Calculated properties

At the PBEsol level, monoclinic Mg4Cu2S5O in C2/m shows a mean distance from the Mg site to its 7 nearest neighbours of 2.616 Å.